First-principles data

Zn2Ti3O8 [No. 166], Zn_Ti[0], supercell of 26 atoms | r2SCAN | total spin magnetic moment of the cell: 2 μB | largest atomic spin magnetic moment: 0.320 μB